## monoclinic Pb<sub>5</sub>Se<sub>5</sub>Te (C2/m)
DFT-r2SCAN results
average distance from the Te site to its 6 nearest neighbors: 3.162 Å